{"formula": "HfPt3Te8", "sg": "C2/m", "xc": "PBE+D3(BJ)", "crystal density [g/cm^3]": 9.541, "average distance from each atom to its closest neighbor [Å]": 2.727, "lattice parameter along the a axis [Å]": 11.08, "lattice parameter b [Å]": 8.069, "lattice parameter c [Å]": 6.947, "β (conventional cell) [deg]": 90.14}